Computed values

Ti5Si (titanium silicide) [R32, rhombohedral] by DFT-LDA => magnetic moment 0.0 μ_B/atom
Sc2HfN3 (scandium hafnium nitride) [P-3m1, trigonal], (10-12) slab by r2SCAN meta-GGA => work function Φ 2.0 eV
rock-salt CdTe [Fm-3m], (100) surface by r2SCAN+rVV10 => specific surface energy 0.4 J/m²
SbAsSe3 [Pnma, orthorhombic] by r2SCAN+D4 => ΔE_vac across an isolated layer 0.00 eV
intermetallic La5Al2 [Ibam, orthorhombic], (011) slab by r2SCAN meta-GGA => specific surface energy 0.8 J/m²
Al8Si (aluminum silicide) [I4/mmm, tetragonal] by r2SCAN meta-GGA => V/N 16 Å^3/atom
CaMgNi3B (calcium magnesium nickel boride) [P6/mmm, hexagonal] by r2SCAN+rVV10 => surface energy of the most stable facet and termination 0.97 J/m², Φ (lowest-energy face, lowest-energy termination) 3.39 eV
Re3Fe2Si3 (rhenium iron silicide) [P63/mcm, hexagonal] by r2SCAN meta-GGA => magnetic moment 0.0 μ_B/atom